- La2Rh2Au [P4/mbm], (100) surface, 11.1 Å film: HSEsol+SOC density of states within about 0.2 eV of the Fermi energy 0.352 states/eV per atom
- orthorhombic intermetallic MgNiIn [Pnma], (010) slab, 10.7 Å slab: rev-vdW-DF2 density of states within about 0.2 eV of the Fermi energy 0.517 states/eV per atom
- cubic Te [Pm3̄m]: r²SCAN+SOC density of states within about 0.2 eV of the Fermi energy 0.549 states/eV per atom, Fermi-surface average of vF 14.76 10⁵ m/s
- orthorhombic intermetallic MgPdAu₆ [Fmmm], (110) slab, 7.0 Å slab: HSE06 density of states within about 0.2 eV of the Fermi energy 0.301 states/eV per atom
- orthorhombic intermetallic Ta₃Mo₂Rh [Cmmm]: PBEsol density of states within about 0.2 eV of the Fermi energy 0.449 states/eV per atom, modulus of rigidity (Hill average) 108.7 GPa, E_VRH 285.2 GPa, VRH Poisson's ratio 0.312, longitudinal acoustic velocity (polycrystalline average) 5.249 km s⁻¹, polycrystalline transverse sound velocity 2.744 km s⁻¹
- Hf2Zn [I4/mmm], (100) surface, 9.6 Å film: HSE06 density of states within about 0.2 eV of the Fermi energy 0.520 states/eV per atom
- WFe2Al [P4/mmm]: MS-B86bl density of states within about 0.2 eV of the Fermi energy 0.804 states/eV per atom, Fermi-surface average of vF 2.866 10⁵ m/s
- BaCuGa3 [I4mm]: r²SCAN-L density of states within about 0.2 eV of the Fermi energy 0.409 states/eV per atom